Calculated properties

ωB97X-D3(BJ) predicts that gaseous SbH(tBu)2⁻ (doublet, anion of: bis(tert-butyl)hydridoantimony) (remark: the ion is at best metastable) has a Hirshfeld charge on the Sb atom of -0.06 e, a Hirshfeld charge on the lone H on the central Sb of -0.10 e, a Hirshfeld charge on each tert-butyl ligand of -0.42 e, a Hirshfeld spin population on the Sb atom of 0.48, a Hirshfeld spin population on the lone H on the central Sb of 0.02 and a Hirshfeld spin population on each tert-butyl ligand of 0.25.